Calculated properties

r²SCAN+rVV10 gives a (101̄0)-oriented InGa₃Al₂N₆ surface (#157) (14.5-Å-thick slab) an EA of 3.85 eV.